Crystal; Case; Functional; Remark; Result
the gas-phase reaction CFCl3 → CFCl2 + Cl; -; a collision-limit estimate on r2SCAN-D4//PBE0-D3(BJ); not checked against measurements; "upper bound on log10(k∞/s⁻¹) at 200 °C -14.9; upper bound on log10(k∞/s⁻¹) at 300 °C -9.2; upper bound on log10(k∞/s⁻¹) at 400 °C -5.2"
silicon (Si); pair made of a substitutional Zn impurity and a substitutional Ge impurity, charge +1, spin 3/2, about C3v symmetry, nucleus: Si with 3 Si at 2.34 Å and 1 Zn at 2.44 Å, 2.44 Å from the atom with the most spin, mean of 3 alike; HSE; "the ground state is unsure; probably depends on the cell's size; sensitive to the k-mesh"; "∫(ρ↑ − ρ↓) dV over the atom's Voronoi cell 0.242 electrons; site-projected net spin of s character (PAW sphere) 0.007 electrons; p-projected spin magnetization within the atom's PAW sphere 0.100 electrons; atomic d spin population ρ_d (PAW sphere) 0.005 electrons"
gas-phase dissociative electron attachment e⁻ + InMe2(acac) → InMe(acac) + CH3⁻; acac: acetylacetonato; r2SCAN-D4//ωB97X-D3(BJ); not checked against measurements; thermochemical threshold at 0 K 2.65 eV
H interstitial near SiO₂ on polar-face 4H-SiC; 1.1 Å into the amorphous SiO2 from interface 2, the C face, (000-1), of 4H-SiC against SiO2, bonded to 1 O at charge +1, bonded to 1 O at charge -1; HSE; "one site in one model; shallow levels aren't counted; probably a metastable form; the H stays a proton, with its electrons on the stack's own atoms; its depth differs with its charge"; "stable charge state at the VBM of 4H-SiC 1 e; equilibrium defect charge with E_F aligned to the bottom of the conduction band of 4H-SiC -1 e"